{"compound": "orthorhombic Bi1 Sb1 Se3", "space_group": "Pmn21, No. 31", "method": "BEEF-vdW", "heat of formation [eV atom⁻¹]": -0.3}
{"compound": "tetragonal B2 C1 Ir2 Y1", "space_group": "I4/mmm, No. 139", "method": "GGA-PBEsol", "elastic stiffness coefficient c33 [GPa]": 346.9, "elastic stiffness coefficient c44 [GPa]": 29.99, "direction-averaged Drude plasma frequency [eV]": 5.080, "ω_p (basal plane) [eV]": 5.367, "c-axis Drude plasma frequency [eV]": 4.449, "ρ_0λ averaged over transport directions [10⁻¹⁶ Ω m²]": 12.28}
{"compound": "Sn2Pb3SeTe4", "space_group": "R3m", "method": "rVV10", "remark": "doubtful", "electron band mass [m_0]": 0.12}
{"compound": "tetragonal Ga1 Na1 S4 Sn1", "space_group": "I-4, No. 82", "method": "GGA-PBEsol", "atomic volume [Å3/atom]": 25}
{"compound": "C49 HfGe2", "system": "-1.5% biaxial strain in the (010) plane", "method": "vdW-DF3-opt1", "N(E) within ~0.2 eV of E_F [states/eV per atom]": 0.267, "strain energy per atom [meV per atom]": 6.525, "mean biaxial stress (tension positive) [GPa]": -3.854}
{"compound": "trigonal S6 Sn1 Ta1 Zr1", "space_group": "P3m1, No. 156", "system": "on the lattice of ZrTaSnSe6", "method": "rVV10", "frequency of the lowest Γ-point optical mode (negative values denote imaginary frequencies) [cm-1]": 11.49}
{"compound": "rhombohedral Au1 Ni4", "space_group": "R-3m, No. 166", "system": "at 8 GPa", "method": "HSE", "remark": "doubtful: the cell isn't fully relaxed", "N(E) within ~0.2 eV of E_F [states/eV per atom]": 0.445, "spin polarization ratio near the Fermi energy [%]": -52.66, "largest local spin magnetic moment μ_spin [μB]": 1.029}
{"compound": "tetragonal Cu2 In1 Rh1", "space_group": "P4/mmm, No. 123", "method": "r²SCAN+D3(BJ)-ATM+SOC", "heat of formation [eV atom⁻¹]": -0.2}
{"compound": "In2GaAl3P6", "space_group": "P31m", "method": "GGA-PBEsol", "remark": "without LO-TO splitting", "ω_max(Γ) [cm-1]": 413}
{"compound": "orthorhombic Cd2 Se1 Te3 Zn2", "space_group": "Amm2, No. 38", "method": "r²SCAN", "electron band mass [m_0]": 0.11}
{"compound": "trigonal ordered Nb0.5Ta0.5Al5", "space_group": "P312, No. 149", "method": "PET-OMat-S (machine-learned potential)", "heat of formation [eV atom⁻¹]": -0.2}
{"compound": "cubic Ag2 B1 Pt6", "space_group": "Fm-3m, No. 225", "method": "GGA-PBEsol", "remark": "doubtful", "N(E) within ~0.2 eV of E_F [states/eV per atom]": 0.845}